Within DD-r2SCAN, O on C's site next to a vacancy of C in 4H-SiC in P63mc (on the hexagonal site of C and the quasi-cubic site of C, net spin 1 μB at charge +3 and 0 μB at charge +2) (remark: one charge is never the lowest (negative U); the pair isn't bound at some charges; such barriers missed their lab check, and real ones can be far lower) is found to have a classical hole capture barrier at charge +2 from the configuration coordinate diagram of 0.01 eV and a Marcus hole-capture barrier, q = +2 of 0.01 eV.
Within r2SCAN, the complex formed by a Ca atom occupying a Ga lattice site and a vacant O site (CaGa–VO) in monoclinic gallium oxide (on the O site with 3 Ga neighbours at a mean 1.91 Å and the Ga site with 6 O neighbours at a mean 2.00 Å, net spin 1 μB at charge +2 and 0 μB at charge +1, in a metastable form at charge +2) (remark: one charge would lose its carrier to a band; the host also self-traps holes; such barriers missed their lab check, and real ones can be far lower) is found to have a classical hole capture barrier at charge +1 from the configuration coordinate diagram of 0.32 eV.
Within r2SCAN, a Ru atom occupying a Ti lattice site (RuTi) in rutile titanium dioxide (net spin 3 μB at charge +1 and 2 μB at charge 0, in a metastable form at charge +1) (remark: the carrier changes its orbital on the way; depends on the cell's size; from an extrapolated curve; such barriers missed their lab check, and real ones can be far lower) is found to have a classical electron-capture energy barrier from the crossing of the configuration-coordinate curves, initial charge +1 of 0.04 eV.
S on N's site next to Sn on Ga's site in wurtzite GaN in P63mc (net spin 0 μB at charge +2 and 1 μB at charge +1, in a metastable form at charge +2) was studied in HISS (remark: the pair isn't bound at some charges; from an extrapolated curve; such barriers missed their lab check, and real ones can be far lower), where its classical electron-capture energy barrier from the crossing of the configuration-coordinate curves, initial charge +2 equals 0.05 eV, its Marcus barrier height for electron trapping at the defect with charge +2 equals 0.05 eV and its Marcus hole-capture barrier, q = +1 equals 1.58 eV.
Within HSE06, an interstitial Pt atom (Pt_i) in sapphire (alumina) (net spin 1 μB at charge +3 and 0 μB at charge +2) (remark: the same atoms are lower as another defect; from an extrapolated curve; such barriers missed their lab check, and real ones can be far lower) is found to have a classical electron-capture energy barrier from the crossing of the configuration-coordinate curves, initial charge +3 of 1.61 eV.
Within HISS, Pt on Si's site next to S on Si's site in diamond cubic Si in Fd-3m (net spin 1 μB at charge -1 and 0 μB at charge -2, in a metastable form at charge -1) (remark: it has rearranged away from the named sites; one charge is never the lowest (negative U); such barriers missed their lab check, and real ones can be far lower) is found to have a classical electron-capture energy barrier from the crossing of the configuration-coordinate curves, initial charge -1 of 0.35 eV.
Ni on Sn's site in rutile SnO2 in P42/mnm (net spin 3 μB at charge -1 and 2 μB at charge -2) was studied in HISS (remark: the spin is unsure; such barriers missed their lab check, and real ones can be far lower), where its classical electron-capture energy barrier from the crossing of the configuration-coordinate curves, initial charge -1 equals 0.32 eV, its Marcus barrier height for electron trapping at the defect with charge -1 equals 0.31 eV, its classical hole capture barrier at charge -2 from the configuration coordinate diagram equals 0.63 eV and its Marcus hole-capture barrier, q = -2 equals 0.60 eV.
Within HISS, a N atom occupying an O lattice site (NO) in HZO in Pc (on the O site with 2 Hf + 2 Zr neighbours at a mean 2.19 Å, net spin 0 μB at charge +7 and 1 μB at charge +6, in a metastable form at charge +6) (remark: it has rearranged away from the named sites; one charge is never the lowest (negative U); an unsure charge correction; a lower structure may be missing; from an extrapolated curve; such barriers missed their lab check, and real ones can be far lower) is found to have a classical electron-capture energy barrier from the crossing of the configuration-coordinate curves, initial charge +7 of 0.31 eV.
Within DD-r2SCAN, the complex formed by a Ga atom occupying a Si lattice site and a Zr atom occupying a Si lattice site (GaSi–ZrSi) in α-quartz silica in P3_221 (net spin 2 μB at charge +1 and 1 μB at charge 0, in a metastable form at charge +1) (remark: the same atoms are lower as another defect; from an extrapolated curve; such barriers missed their lab check, and real ones can be far lower) is found to have a classical hole capture barrier at charge 0 from the configuration coordinate diagram of 0.03 eV.
Within r2SCAN, the complex formed by a N atom occupying an O lattice site and a N atom occupying an O lattice site (NO–NO) in monoclinic hafnium oxide in P2_1/c (on the O site with 4 Hf neighbours at a mean 2.20 Å and the O site with 4 Hf neighbours at a mean 2.20 Å, net spin 0 μB at charge 0 and 1 μB at charge -1, in a metastable form at charge 0) (remark: one charge is never the lowest (negative U); a lower electronic state was found; the carrier changes its orbital on the way; from an extrapolated curve; such barriers missed their lab check, and real ones can be far lower) is found to have a classical electron-capture energy barrier from the crossing of the configuration-coordinate curves, initial charge 0 of 0.01 eV.
Within DD-r2SCAN, a Pd atom occupying a Zr lattice site (PdZr) in monoclinic zirconia (net spin 0 μB at charge 0 and 1 μB at charge -1) (remark: from an extrapolated curve; such barriers missed their lab check, and real ones can be far lower) is found to have a classical electron-capture energy barrier from the crossing of the configuration-coordinate curves, initial charge 0 of 1.09 eV.
Hf on In's site next to W on In's site in InGaZnO4 in P2/m (with its cations ordered, on the In site with 6 O neighbours at a mean 2.19 Å and the In site with 6 O neighbours at a mean 2.19 Å, net spin 1 μB at charge +3 and 2 μB at charge +2, in a metastable form at charge +3) was studied in HSE06 (remark: the pair isn't bound at some charges; such barriers missed their lab check, and real ones can be far lower), where its classical electron-capture energy barrier from the crossing of the configuration-coordinate curves, initial charge +3 equals 0.01 eV, its Marcus barrier height for electron trapping at the defect with charge +3 equals 0.01 eV, its classical hole capture barrier at charge +2 from the configuration coordinate diagram equals 0.63 eV and its Marcus hole-capture barrier, q = +2 equals 0.54 eV.